SSeSn (P6_3mc), neutral Se monovacancy (VSe), 24-atom cell, chemical potentials of the pure elements; rVV10; ΔE_f: 1.02 eV
Pb6Cd2SeTe7 (Pm), neutral Pb-on-Cd antisite (next to 6 Te), 32-atom cell, from the pure elements; PBEsol; ΔE_f: -0.16 eV
SSb2Sc3 (P-3m1), neutral Sb monovacancy (VSb), 24-atom cell, chemical potentials of the pure elements; PET-OMat-S (machine-learned potential); ΔE_f: 2.60 eV
AlSbSe4 (C2/m), neutral Se vacancy (next to 2 Al and 1 Sb), 36-atom cell, from the pure elements; rVV10; ΔE_f: 0.03 eV
BPt2 (Fddd), neutral interstitial H (H_i), B-rich environment, 24 atoms per supercell; PBEsol; ΔE_f: 0.44 eV
BaGe2Pd (R-3m), neutral Ge monovacancy (VGe), 52-atom cell, chemical potentials of the pure elements; HSE06 (remark: doubtful: it includes the strain energy of another functional's geometry); ΔE_f: 1.29 eV
ClI2Li3 (Imm2), neutral Cl monovacancy (VCl), 30-atom cell, chemical potentials of the pure elements; AM05 (remark: doubtful: it includes the strain energy of another functional's geometry); ΔE_f: 4.46 eV
Cd7S2Se6Sn (Cm), neutral Cd monovacancy (VCd) (site 6 of 7), 32-atom cell, chemical potentials of the pure elements; SOGGA11 (remark: doubtful: it includes the strain energy of another functional's geometry); ΔE_f: 1.60 eV
Co3IrNb2 (P6_3/mmc), neutral Co monovacancy (VCo), 36-atom cell, chemical potentials of the pure elements; PBEsol; ΔE_f: 2.19 eV
FeGeK2Te4 (I-42m), neutral K monovacancy (VK), 32-atom cell, chemical potentials of the pure elements; PBEsol; ΔE_f: 2.03 eV
Ga3In2N5 (Cm), neutral N interstitial (N_i), 30-atom cell, chemical potentials of the pure elements; PBEsol (remark: doubtful: it relaxed to a cell whose proportions differ from the given one's by over 8%); ΔE_f: 3.40 eV
Bi2Sb4Te9 (P3m1), neutral Te monovacancy (VTe) (site 3 of 9), 45-atom cell, chemical potentials of the pure elements; r²SCAN+D3(BJ); ΔE_f: 1.76 eV
Ag3AlCa2Sn4 (P-4m2), neutral Ca monovacancy (VCa), 30-atom cell, chemical potentials of the pure elements; r2SCAN; ΔE_f: 2.71 eV
Ca3Pd4Bi2 (C2/m), neutral Pd vacancy (9-fold site), 36-atom cell, from the pure elements; HSE06 (remark: doubtful: it includes the strain energy of another functional's geometry); ΔE_f: 1.27 eV
barium bismuth oxyborate (P-1), neutral O monovacancy (VO) (site 1 of 3), 28-atom cell, chemical potentials of the pure elements; PBEsol; ΔE_f: 5.52 eV
As5Ga6Sb (P3m1), neutral interstitial O (O_i), 36-atom cell, chemical potentials of the pure elements; r²SCAN+D4 (remark: doubtful: it includes the strain energy of another functional's geometry); ΔE_f: -1.38 eV
HfCuAl5 (P4/mmm), neutral Hf vacancy, 28-atom cell, from the pure elements; HSE06 (remark: doubtful: it includes the strain energy of another functional's geometry); ΔE_f: 1.00 eV
Sc4CN (P2/m), neutral N interstitial, 24-atom cell, from the pure elements; HSE06 (remark: doubtful: it includes the strain energy of another functional's geometry); ΔE_f: -2.64 eV
Al4CoCu2 (R-3m), neutral Al-on-Cu antisite defect (AlCu), 28-atom cell, chemical potentials of the pure elements; r2SCAN; ΔE_f: 0.42 eV
Al2AsIn2P3 (Cmm2), neutral Al-on-In antisite defect (AlIn), 32-atom cell, chemical potentials of the pure elements; WC (remark: doubtful: it includes the strain energy of another functional's geometry); ΔE_f: -0.67 eV
AuIn2Ni3 (P-6m2), neutral In-on-Ni antisite defect (InNi), 36-atom cell, chemical potentials of the pure elements; r2SCAN; ΔE_f: 0.44 eV
CuPd7 (Fm-3m), neutral Pd monovacancy (VPd) (next to 12 Pd), Pd-rich environment, 32 atoms per supercell; HSE06 (remark: doubtful: it includes the strain energy of another functional's geometry); ΔE_f: 1.22 eV
CdHgSeTe (P3m1), neutral Hg-on-Te antisite defect (HgTe) (next to 1 Cd and 3 Hg), 32-atom cell, chemical potentials of the pure elements; vdW-DF3-opt1 (remark: doubtful: it includes the strain energy of another functional's geometry); ΔE_f: 1.27 eV
AsNTi2 (P6_3/mmc), neutral Ti monovacancy (VTi), 32-atom cell, chemical potentials of the pure elements; HSE06 (remark: doubtful: it includes the strain energy of another functional's geometry); ΔE_f: 3.61 eV
LiO6Ti3 (R3), neutral Ti-on-Li antisite defect (TiLi), 40-atom cell, chemical potentials of the pure elements; PBEsol (remark: doubtful); ΔE_f: -0.38 eV
AuNaS (P6_3/mmc), neutral S monovacancy (VS), 24-atom cell, chemical potentials of the pure elements; LDA (remark: doubtful: it includes the strain energy of another functional's geometry); ΔE_f: 2.61 eV
monoclinic V6C5 (C2/m), neutral C vacancy (site 3 of 3), 33-atom cell, C-rich; LDA (remark: doubtful: it includes the strain energy of another functional's geometry); ΔE_f: 1.75 eV
InGa2P2Sb (Cm), neutral P-on-In antisite, 36-atom cell, from the pure elements; r2SCAN (remark: doubtful); ΔE_f: 2.59 eV
CsAgSnCl6 (P312), neutral Xe interstitial, 27-atom cell, from the pure elements; BEEF-vdW (remark: doubtful: it includes the strain energy of another functional's geometry); ΔE_f: 0.35 eV
GeN4SiZn2 (Pm), neutral Si-on-Ge antisite defect (SiGe), 32-atom cell, chemical potentials of the pure elements; LDA (remark: doubtful: it includes the strain energy of another functional's geometry); ΔE_f: -2.03 eV
CuNi3Ti2 (P-3m1), neutral Ni-on-Ti antisite defect (NiTi), 36-atom cell, chemical potentials of the pure elements; LDA (remark: doubtful: it includes the strain energy of another functional's geometry); ΔE_f: 0.46 eV
YScIn2N4 (I4/mmm), neutral N vacancy (next to 4 In, 1 Sc and 1 Y), 32-atom cell, from the pure elements; r2SCAN; ΔE_f: 2.07 eV